{"compound": "free-standing Hf0.5Zr0.5O2 slab (parent phase: non-polar orthorhombic Pbcn, orientation: (111), cation layers: 5)", "system": "indexed on a 4.9 × 5.7 × 5.2 Å cell, Hf and Zr in alternate planes, at +3% biaxial strain, bare", "method": "r2SCAN+rVV10", "remark": "not checked against measurements; it may have no barrier to the lower form; only metastable; the k-mesh can miss a band edge", "IP of the P+ surface [eV]": 6.78, "ionization potential (IP) of the negative polar face [eV]": 6.87, "EA (positive polar face) [eV]": 2.65, "electron affinity of the negative polar surface [eV]": 2.74, "calculated band gap Eg (counting any surface states) [eV]": 4.13}
{"compound": "freestanding (100)-oriented antipolar Pbca ZrO2 thin film with a thickness of 6 cation layers", "system": "indexed on a 10.1 × 5.3 × 5.1 Å cell, at -3% biaxial strain, bare", "method": "HSE06 on r2SCAN+rVV10 geometries", "remark": "this method missed its lab check; the k-mesh can miss a band edge", "ionization energy from the bulk VBM averaged over both surfaces [eV]": 8.77}
{"compound": "freestanding anatase (I41/amd) TiO2 (101) slab with 4 cation layers", "system": "at +2% biaxial strain, bare", "method": "HSE06 on r2SCAN+rVV10 geometries", "remark": "not checked against measurements; the k-mesh can miss a band edge", "ionization energy averaged over both surfaces [eV]": 8.48, "electron affinity referenced to the mean vacuum level of the two surfaces [eV]": 4.67, "calculated band gap Eg (counting any surface states) [eV]": 3.81}
{"compound": "unsupported (011) nanosheet comprising 4 cationic layers of orthorhombic Pca21-HfO2", "system": "polar axis c, 1×2 cell, with 1 × (O²⁻ added on the positive face and O²⁻ taken off on the negative face) per 74 Å² cell, faces named by its polarization as cut", "method": "one-shot HSE06 on r2SCAN+rVV10 orbitals and geometries", "remark": "not checked against measurements; the film left that phase as it relaxed, and what it became depends on the search; the k-mesh can miss a band edge", "IP of the P+ surface [eV]": 7.37, "ionization potential (IP) of the negative polar face [eV]": 6.56, "EA (positive polar face) [eV]": 2.34, "electron affinity of the negative polar surface [eV]": 1.54, "calculated band gap Eg (counting any surface states) [eV]": 5.02}
{"compound": "unsupported (100) nanosheet comprising 6 cationic layers of orthorhombic Pca21-Hf0.5Zr0.5O2", "system": "polar axis c, Hf and Zr in alternate planes, 1×2 cell, bare, doped with 1 Si for Hf per 51 Å² cell, dopants in the middle layers", "method": "r2SCAN+rVV10", "remark": "not checked against measurements; includes the doped film's leaving its phase; the k-mesh can miss a band edge", "ionisation energy (face with the higher vacuum level before doping) [eV]": 7.56, "ionisation energy (face with the lower vacuum level before doping) [eV]": 7.41, "electron affinity (face with the higher vacuum level before doping) [eV]": 3.54, "electron affinity (face with the lower vacuum level before doping) [eV]": 3.38, "calculated band gap Eg (counting any surface states) [eV]": 4.02}
{"compound": "free-standing rock-salt (Fm-3m) MgO(210) slab with 5 cation layers", "system": "bare", "method": "HSE06 on r2SCAN+rVV10 geometries", "remark": "not checked against measurements; the k-mesh can miss a band edge", "ionization energy averaged over both surfaces [eV]": 6.14, "electron affinity referenced to the mean vacuum level of the two surfaces [eV]": 1.99, "calculated band gap Eg (counting any surface states) [eV]": 4.15}